* Cl-doped GaN (P63mc, 6.25% of N sites substituted, 2.7×10²¹ cm⁻³), periodic neutral impurities, r2SCAN lattice of the undoped host, spin-orbit coupling neglected: LAK on r2SCAN geometries (remark: not checked against measurements; the structure may be peculiar to so small a cell) calculated mean energy of the impurity band in the gap (above the valence band edge) 2.57 eV, calculated bottom of the impurity band in the gap (above the valence band edge) 1.74 eV, calculated top of the impurity band in the gap (above the valence band edge) 2.90 eV, filling of the impurity band in the gap 100 %, share on Cl of the impurity band in the gap 1 %, share on Cl's neighbors of the impurity band in the gap 45 %
* 2H polytype of MoTe2 (P63/mmc) with antimony replacing 6.25% of the tellurium (1.6×10²¹ dopant atoms per cm³), non-SOC calculation, bulk layered phase, ordered array of charge-neutral dopants, undoped lattice constants from r2SCAN+rVV10: HSE06 on r2SCAN+rVV10 geometries (remark: not checked against measurements; its carriers are neither clearly free nor bound; the valence band edge is ill-defined) calculated mean energy of the impurity band in the gap (above the valence band edge) 0.10 eV, calculated bottom of the impurity band in the gap (above the valence band edge) -0.03 eV, calculated top of the impurity band in the gap (above the valence band edge) 0.41 eV, filling of the impurity band in the gap 50 %, share on Sb of the impurity band in the gap 16 %, share on Sb's neighbors of the impurity band in the gap 31 %